Simulation summary

At the DFT-HSE06 level, V_Si near the interface of coherently strained Si on Si0.75Ge0.25(001) (Δz = 7.4 Å into Si from interface 1, site with coordination 4 (all Si)) (remark: one site in one model; shallow levels aren't counted) shows a most stable defect charge state with the Fermi energy at the valence-band maximum of Si0.75Ge0.25 of 0.00 e and an equilibrium charge state with EF at the conduction band edge of Si0.75Ge0.25 of -2 e.

At the TASK level, an O vacancy with added N near the interface of HfO2/SiO2 on Si0.75Ge0.25(001) strained to Si (a-SiO2 region, distance d = 0.1 Å from interface 1, SiO2 on the top Si0.75Ge0.25(001) face) (remark: one site in one model; shallow levels aren't counted) shows a most stable defect charge state with the Fermi energy at the valence-band maximum of Si0.75Ge0.25 of 0.00 e and an equilibrium charge state with EF at the conduction band edge of Si0.75Ge0.25 of -1 e.

According to DFT-r2SCAN, Au on Si's site with added H near the interface of SiO2 on Si0.75Ge0.25(001) strained to Si (distance from interface 1 into the Si0.75Ge0.25: 3.6 Å) (remark: one site in one model; shallow levels aren't counted) has a most stable defect charge state with the Fermi energy at the valence-band maximum of Si0.75Ge0.25 of 0.00 e and an equilibrium charge state with EF at the conduction band edge of Si0.75Ge0.25 of -1 e.